First-principles data

* BaAg₂SiS₄ (100) surface (I4̄2m): r2SCAN+rVV10 surface energy σ 0.52 J m⁻²